First-principles data

Within DFT-PBEsol, MnRu3 (space group Pmmn) (remark: doubtful) is found to have a mean density of states in a window of roughly ±0.2 eV centred on E_F of 0.916 states/eV per atom.
Within PBEsol+SOC, BaLaRu2O6 (space group P4/mmm) is found to have a mean density of states in a window of roughly ±0.2 eV centred on E_F of 0.642 states/eV per atom, a maximum spin magnetic moment on a single atom of 0.862 μ_B and a largest absolute orbital contribution to an atom's magnetic moment of 0.007 μ_B.
Within DFT (LDA), Nb2AlC MAX phase (space group P63/mmc) is found to have a mean density of states in a window of roughly ±0.2 eV centred on E_F of 0.403 states/eV per atom.
WTaMoCo5 (space group Cm) (keeping the WTaMoRu5 lattice) was studied in DFT (LDA), where its mean density of states in a window of roughly ±0.2 eV centred on E_F equals 1.241 states/eV per atom and its maximum spin magnetic moment on a single atom equals 0.000 μ_B.